{"formula": "VTi₂AgSe₆", "sg": "P-31m, trigonal", "xc": "r2SCAN+rVV10", "mean atomic volume [Å³ per atom]": 22}
{"formula": "NiRb₂H₄", "sg": "I4/mmm, tetragonal", "xc": "DFT (r2SCAN)", "calculated minimum vertical gap between the valence and conduction bands [eV]": 1.61}
{"formula": "K3OCl", "sg": "Pm-3m", "xc": "DFT (PBE)", "formation energy per atom [eV/atom]": -1.4}
{"formula": "Cs2MoCl6", "sg": "Fm-3m", "xc": "r2SCAN+U+rVV10", "formation energy per atom [eV/atom]": -1.8, "lab value": "formation enthalpy = -1512 kJ/mol (single crystal, 298 K)"}